Calculated properties

Crystal, Theory, "d_min(P–Al), adsorbate P to surface Al [angstrom]", "d_min(P–Ta), adsorbate P to surface Ta [angstrom]", P–P bond distance in the adsorbate [angstrom]
"P2 adsorbate on Al3Ta(110), Al-terminated", rev-vdW-DF2, 2.33, 2.87, 2.23